At the LDA level, ZrMn2S6 in P-3m1 shows a largest spin moment on one atom of 2.885 μB.
At the SCAN+rVV10 level, Sr2RuAlO6 in Fm-3m (remark: not the ground state) shows a largest spin moment on one atom of 1.927 μB.